Computed values

NaNCO [R3m] by DFT-LDA => calculated band gap 4.27 eV
monoclinic In2MgSb [#8], (010) surface, thickness t = 6.2 Å by SevenNet-0 (machine-learned potential) => surface energy σ 0.27 J/m^2
AlO4Ta, film, in (001) orientation,, about 10 Å thick, with selenium in place of the outermost oxygen by optB88-vdW => ionization potential 6.22 eV
orthorhombic SiTi [#65], (010) surface, thickness t = 4.1 Å by DFT-LDA => surface energy σ 1.35 J/m^2
tetragonal ordered Sn0.25Si0.25Ge0.5 [#122], (110) surface, slab thickness 6.3 Å, H-passivated by DFT (PBE) => surface energy referenced to the bulk and molecular H2 0.327 J/m^2
orthorhombic ClNZn2 [#33], (100) surface, thickness t = 9.1 Å by DFT (PBEsol) => surface energy σ 0.71 J/m^2
CsCuO [Cmcm], F substituting for O, 8.33% F by DFT (PBEsol) => unit-cell parameter a 5.899 Å, lattice constant b 10.36 Å, lattice parameter c 4.953 Å, mean dopant–neighbour distance over the 2 closest atoms 2.100 Å, volumetric strain based on volume per atom 0.061 %
hexagonal GeLiTl [#186], (10-10) surface, thickness t = 11.7 Å by DFT (PBEsol) => surface energy σ 0.52 J/m^2
trigonal Al6As2PSb3 [#157] by PET-MAD-S 1.6 (machine-learned potential) => shear modulus (VRH average) 32.52 GPa, Hill-averaged Young's modulus 82.71 GPa, highest zone-center phonon frequency of the computed cell 392.5 cm⁻¹, ΔE_mix vs. P3m1 Al2AsSb and P3m1 Al2PSb -1.245 meV per atom
tetragonal Al2CdTe4 [#141], Cd-site Ga, substitution level 1/4 by r2SCAN meta-GGA (remark: doubtful: the moment doesn't fit the electron count, so bands are partly filled on this k-mesh) => net μ_spin per cell 0.551 μB, largest atomic spin magnetic moment 0.096 μB
monoclinic HgMg3O6Zn2 [#5] by DFT (PBEsol) => unit-cell parameter a 10.27 Å, lattice constant b 4.704 Å, lattice parameter c 6.562 Å, calculated density 5.473 g/cm³, mean distance to the closest neighbouring atom 1.995 Å, angle β between the conventional lattice vectors a and c 106.8 °
trigonal SSeTi [#164] by PBE+D3(BJ) => unit-cell parameter a 3.410 Å, lattice parameter c 11.40 Å
rhombohedral GaN4ScY2 [#166] by DFT (PBEsol) => formation energy from the elements -1.44 eV atom⁻¹
hexagonal ClH2Sc [#191], (11-20) surface, thickness t = 7.1 Å by DFT-LDA => ionization potential 5.33 eV
rhombohedral Al3AsInSb3 [#160] by PET-OMAD-S+D3(BJ) (machine-learned potential) => shear modulus (VRH average) 26.35 GPa, Hill-averaged Young's modulus 68.46 GPa, highest zone-center phonon frequency of the computed cell 338.0 cm⁻¹, ΔE_mix vs. P-43m Al4AsSb3 and P-43m In4AsSb3 5.310 meV per atom
WReCo2P2 [Pmn21], (100) surface, 3.8 Å film by DFT (PBE) => mean distance to the closest neighbouring atom 2.291 Å, distance between the top and bottom atomic planes of the slab 2.543 Å, smallest interatomic separation 2.216 Å